Q: What does r²SCAN with semicore states give for a Zn atom (bonded to 4 O at 1.98 to 2.02 Å) (the higher in coupling of 2 such) in amorphous ternary oxide containing indium and zinc in a mole ratio of 1 to 5 (no defects, quench #5) (remark: such values missed their lab check; a learned potential made the glass)?
A: The ⁶⁷Zn C_Q is 18.9 MHz.

Q: What does LAK on r²SCAN geometries give for a Zn atom (neighbours O at 1.90, 1.92 and 2.00 Å; H at 1.69 Å; nearest metal Zn at 2.77 Å; 1.69 Å from the defect) at interstitial H (charge -1; as H on metal; nearest metals Zn at 1.7 Å, Ga at 1.8 Å, Zn at 2.2 Å, Zn at 3.0 Å and Zn at 3.1 Å) in amorphous Ga-Zn oxide (Ga:Zn = 1:5) (remark: such values missed their lab check; a learned potential made the glass; usually not the lowest form at this charge)?
A: The ⁶⁷Zn C_Q is 18.3 MHz and the quadrupolar asymmetry is 0.61.

Q: What does LAK on r²SCAN geometries give for a Zn atom (bonded to 3 O and 1 H; to 4 O without the defect; 1.88 Å from the defect) at interstitial H (charge -1; as H on metal; nearest metals Zn at 1.6 Å, Zn at 1.9 Å, In at 2.2 Å, Zn at 3.0 Å and In at 3.4 Å) in amorphous ternary oxide containing indium and zinc in a mole ratio of 1 to 2 (remark: such values missed their lab check; a learned potential made the glass; usually not the lowest form at this charge)?
A: The ⁶⁷Zn C_Q is 30.8 MHz.